Simulation summary

* Ga₂S₂Te [Cc], -1.5% uniaxial strain along [100]: B1WC theoretical smallest direct gap 2.667 eV
* HfSi₂GeO₈ [Cmm2]: PBEsol bulk modulus 253 GPa
* NaSbOCl4 [C2/m]: LDA (remark: doubtful) hole mass (harmonic mean over directions) 1.442 m_e
* FeRhCoSi [F4̄3m], -2% uniaxial strain along [001]: HSE06 net moment 1.50 μB per atom